Simulation summary

RPBE//rev-vdW-DF2 gives the reaction CNH* → NH* + C* on Si-terminated hexagonal MoSi2(10-11) an activation energy from the adsorbed reactant of 1.36 eV.